First-principles data

| compound | space group | theory | result |
|---|---|---|---|
| ZrNaS₂ | R3̄m | GGA-PBEsol | ΔHf -1.6 eV per atom |
| CdSnS2 | R-3m | HSE06 | theoretical lowest direct bandgap 0.792 eV |